Simulation summary

crystal & symmetry & case & functional & result \\
\hline
Ga$_3$Se$_2$S & P3m1, trigonal & S-site Bi (site 2 of 2), 1 out of 6 & vdW-DF2 & ΔE$_{sub}$ 2.03 eV \\
Ti2SbS & R3m & Ge substituting for Sb, 1 in 16 & HSE06 & average DOS within approximately ±0.4 eV of the Fermi level 0.484 states/eV per atom \\
Sn3Si6C & Imm2 & (010) surface, 5.9 Å film & r2SCAN+D3(BJ) & average DOS within approximately ±0.2 eV of the Fermi level 0.285 states/eV per atom \\
BaCu & R$\bar{3}$m, rhombohedral & Ba-site La, 1 out of 14 & r²SCAN & average DOS within approximately ±0.4 eV of the Fermi level 0.792 states/eV per atom \\
Ir$_3$Rh$_3$Al$_8$ & Pm, monoclinic & - & BEEF-vdW & average volume per atom 15.1 Å³ per atom \\
FePtNi$_2$ & P4/mmm, tetragonal & Fe-site Mn, 1 out of 8 & PBEsol+DMFT & highest long-lived on-site d-electron moment in the paramagnetic (PM) phase 3.730 Bohr magnetons; largest instantaneous d-electron local moment 3.861 Bohr magnetons \\
(001) SrSnF$_6$ surface & Fm$\bar{3}$m, cubic & 8.7 Å thick layer & HSE06 & calculated E$_g$ 7.70 eV \\
Y2AuIn8 & Cmmm & neutral Y-on-In antisite (site 3 of 3), 33-atom cell, from the pure elements & r²SCAN & formation energy -0.55 eV \\
Ti$_2$WIn & P4/mmm, tetragonal & - & HSE06 & average DOS within approximately ±0.4 eV of the Fermi level 0.444 states/eV per atom \\
In2BiTe & Cmcm & (010) surface, 8.9 Å film & GGA-PBEsol & calculated E$_g$ 0.00 eV \\
(010) La$_6$CuSe$_5$ surface & C2/m, monoclinic & 19.1 Å thick layer & HSE06 & calculated E$_g$ 0.00 eV \\
(010) CdHg$_2$SeTe$_2$ surface & Cmc2$_1$, orthorhombic & 11.7 Å thick layer & HSE06 & electron affinity (EA) 4.28 eV \\
IrPd$_2$AgO$_6$ & R3, rhombohedral & - & optB86b-vdW & ΔH$_f$ -0.53 eV/atom \\
Zn$_3$PBrI$_2$ & Pm, monoclinic & - & HSE06 & cell parameter a 6.947 Å; unit-cell parameter b 4.119 Å; c-axis length 7.164 Å \\
Ca$_8$BiSbTe$_4$Br$_2$ & C222, orthorhombic & - & r²SCAN & crystal density 4.268 g/cm³; average nearest-neighbor distance 3.132 Å; cell parameter a 9.008 Å; unit-cell parameter b 12.65 Å; c-axis length 9.024 Å; average distance from Bi to its 6 nearest neighbors 3.136 Å \\
(11$\bar{2}$0) BeZnTe$_2$ surface & P3m1, trigonal & 4.1 Å thick layer & PBEsol+D3(BJ) & electron affinity (EA) 3.02 eV \\